Task: estimate the HSEsol result for the (100) surface of CuSn2 [Pnma] (5.3 Å film).
Answer: calculated energy band gap 0.00 eV

Task: estimate the HISS result for the (010) surface of K2PtSb2 [Cmcm] (14.5 Å film).
Answer: calculated energy band gap 1.27 eV